{"compound": "Zn(C10H22N2)Cl2 crystal (C10H22N2: SMILES CN(C)C1CCCCC1N(C)C)", "system": "molecular crystal, space group P21/c, 4 formula units per primitive cell, an ordered model of a disordered crystal", "method": "rev-vdW-DF2", "mean Zn-Cl bond length [Å]": 2.234, "mean Zn-N bond length [Å]": 2.097, "shortest intermolecular Cl-H contact [Å]": 2.53, "shortest intermolecular H-H contact [Å]": 2.08, "shortest intermolecular C-H contact [Å]": 2.78, "shortest intermolecular Zn-C contact [Å]": 4.04}